First-principles data

We ran r2SCAN ΔSCF on r2SCAN+rVV10 geometries on a Ga atom (in CH3Ga; bonded to C, and to 3 O of the surface) of the adsorbed product of the step O-H* + O-GaMe2* → (O)2GaMe* + CH4 (earlier: GaMe3 binds at O-H and loses Me as CH4) on amorphous InGaZnO4 with 6.9 OH per nm² (coverage 0.86 per nm²) (remark: its lab check passed, but had no case like this; one small patch, and a learned potential made the glass; the surface is metastable, as it has a lower form; its calibration, in a metal, may not carry over; the product may have lower forms) and found that its Ga 2p3/2 core-electron binding energy (CEBE) from the adsorbate-free substrate's vacuum level on a scale anchored to one measured line is 1122.08 eV.